[B2GP-PLYP-D3(BJ)//ωB97X-D3(BJ)] gas-phase electron-impact dissociative ionization e + Cr(C₂H₄)(CO)₄ → Cr(C₂H₄)(CO)₃⁺ + CO + 2e (remark: not checked against measurements; a ground state's spin is unsure): thermodynamic threshold energy at 0 K = 9.35 eV
[ωB97M-V//ωB97X-D3(BJ)] gas-phase dissociative attachment (e + Fe(C₆H₆)(C₄H₆) → C₆H₆ + Fe(C₄H₆)⁻), ligand: butadiene (remark: not checked against measurements; the double hybrid and the other functionals disagree; a ground state's spin is unsure; spin-contaminated): thermodynamic threshold energy at 0 K = 1.04 eV
[B2GP-PLYP-D3(BJ)//ωB97X-D3(BJ)] gas-phase dissociative electron attachment e⁻ + TeCl(OtBu) → TeCl + OtBu⁻ (remark: not checked against measurements): thermodynamic threshold energy at 0 K = 0.56 eV
[PBE0-D3(BJ)//ωB97X-D3(BJ)] gas-phase dissociative ionization e⁻ + As(NH2)(OtBu)2 → As(NH2)(OtBu) + OtBu⁺ (rearranged) + 2 e⁻ (remark: not checked against measurements): thermodynamic threshold energy at 0 K = 9.01 eV
[r2SCAN-D4//ωB97X-D3(BJ)] the gas-phase dissociative electron attachment e⁻ + Sc(OAc)3 → Sc(OAc)2⁻ + OAc (remark: not checked against measurements): thermodynamic threshold energy at 0 K = 5.43 eV
[r2SCAN-D4//ωB97X-D3(BJ)] gas-phase ion-pair formation e⁻ + MoO2(NMe2) → MoO2⁻ + NMe2⁺ (rearranged) + e⁻ (remark: not checked against measurements): thermodynamic threshold energy at 0 K = 7.80 eV
[r2SCAN-D4//ωB97X-D3(BJ)] the gas-phase dissociative ionization e⁻ + PdH(hfac) → PdH⁺ + hfac + 2 e⁻, hfac: hexafluoroacetylacetonato (remark: not checked against measurements): thermodynamic threshold energy at 0 K = 11.90 eV
[B2GP-PLYP-D3(BJ)//ωB97X-D3(BJ)] gas-phase ion-pair formation e⁻ + GaMe3(thf) → GaMe3⁻ + THF⁺ + e⁻, thf: tetrahydrofuran (remark: not checked against measurements): thermodynamic threshold energy at 0 K = 10.19 eV
[PBE0-D3(BJ)//ωB97X-D3(BJ)] gas-phase dissociative ionization e⁻ + Hf(CF3)(NMe2)3 → Hf(NMe2)3 + CF3⁺ + 2 e⁻ (remark: not checked against measurements): thermodynamic threshold energy at 0 K = 12.65 eV
[B2GP-PLYP-D3(BJ)//ωB97X-D3(BJ)] gas-phase dissociative ionization e⁻ + Mg(EtCp)(OH) → Mg(OH)⁺ + EtCp + 2 e⁻ (remark: not checked against measurements): thermodynamic threshold energy at 0 K = 10.91 eV
[r2SCAN-D4//ωB97X-D3(BJ)] the gas-phase dissociative electron attachment e⁻ + TaCl3(OiPr)2 → TaCl2(OiPr)2⁻ + Cl (remark: not checked against measurements): thermodynamic threshold energy at 0 K = 3.16 eV
[CCSD(T)//ωB97X-D3(BJ)] electron-induced dipolar dissociation of gaseous Nb(SH)₅ into Nb(SH)₄⁺ and SH⁻ (remark: not checked against measurements): thermodynamic threshold energy at 0 K = 7.10 eV
[r2SCAN-D4//ωB97X-D3(BJ)] gas-phase dissociative ionization e⁻ + TaCl3(OiPr)2 → TaCl2(OiPr)2⁺ + Cl + 2 e⁻ (remark: not checked against measurements): thermodynamic threshold energy at 0 K = 9.69 eV
[B2GP-PLYP-D3(BJ)//ωB97X-D3(BJ)] gas-phase ion-pair formation e⁻ + MnCp(CO)(PH3) → MnCp(CO)⁻ + PH3⁺ + e⁻ (remark: not checked against measurements; a ground state's spin is unsure; spin-contaminated): thermodynamic threshold energy at 0 K = 10.02 eV
[PBE0-D3(BJ)//ωB97X-D3(BJ)] gas-phase dissociative electron attachment e⁻ + BMe2(Me-amd) → BMe(Me-amd) + CH3⁻, Me-amd: N,N'-dimethylacetamidinato (remark: not checked against measurements): thermodynamic threshold energy at 0 K = 3.39 eV
[r2SCAN-D4//ωB97X-D3(BJ)] gas-phase dissociative ionization e⁻ + Cu(nacnac)(N2) → Cu(nacnac) + N2⁺ + 2 e⁻, nacnac: N,N'-dimethyl-2,4-pentanediiminato (remark: not checked against measurements): thermodynamic threshold energy at 0 K = 16.48 eV